crystal; space group; case; method; remark; result
(130) orthorhombic YRu2RhB2 surface; #65; -; r2SCAN meta-GGA; -; surface energy σ 2.27 J/m²
tetragonal Ga2BiP; #122; zinc in an interstitial position; r2SCAN+rVV10, against HSE06's band edges; -; "E_C − E_D 0.12 eV; deepest defect level measured from the nearest band edge 0.12 eV"
cubic ordered BaZr0.75Ti0.25O3; #229; -; r2SCAN meta-GGA; -; "STH binding energy 0.541 eV; position of the hole polaron level relative to the valence band edge 1.59 eV"
tetragonal Cd4OF6; #137; -; r2SCAN meta-GGA; -; bulk modulus 106 GPa
triclinic LaNbO3(TeO3); #2; -; r2SCAN meta-GGA; -; E_f -2.65 eV/atom
(001) monoclinic Pd6S surface; #14; -; r2SCAN meta-GGA; -; E_vac − E_F 5.23 eV
monoclinic Sr2RhZn; #11; -; r2SCAN meta-GGA; -; "modulus of rigidity 18 GPa; modulus of elasticity 46 GPa"
tetragonal iron(II) tantalate (FeTa2O6); #136; neutral oxygen vacancy defect, O-rich regime; r2SCAN meta-GGA; -; energy of formation 6.32 eV
(102) monoclinic Ti2FeRu4RhB2 surface; #10; -; r2SCAN meta-GGA; -; surface energy σ 2.75 J/m²
(201) monoclinic K3MnV2O8 surface; #12; on: anion; r2SCAN+U; -; H adsorption energy at an anion site -1.05 eV
monoclinic MgCd16Zn7Se16S8; #6; -; HSEsol; -; computed band-gap energy 1.98 eV
orthorhombic BWO (Bi2WO6); #41; (131) surface; r2SCAN meta-GGA; may be polar; surface energy σ 1.08 J/m²
tetragonal CuInSiTe4; #82; -; the study of doping limits (r2SCAN, against HSE06's band edges); -; "CBM energy minus n-type Fermi-level pinning energy 0.80 eV; E_F − E_V at the p-type doping limit 0.25 eV; higher of the two doping limits, each measured into the gap from its band edge 0.80 eV"
tetragonal Zr3GeO8; #121; -; r2SCAN+rVV10; -; "theoretical density 6.01 g cm⁻³; signed distance to the hull of all other phases (positive above) 0 meV/atom; cohesive energy (E_coh) 7.07 eV/atom"
Y3Mg2Pd3; P63/mcm; (11-20) surface; r2SCAN meta-GGA; -; surface energy σ 1.15 J/m²
(10-10) 211 MAX phase Nb2AlC surface; -; -; r2SCAN meta-GGA; on (10−10), next to Nb; "activation barrier E_a for H2O(ads) dissociation calculated with the r2SCAN functional 0.40 eV; r2SCAN transition-state energy for H2O dissociation -0.356 eV"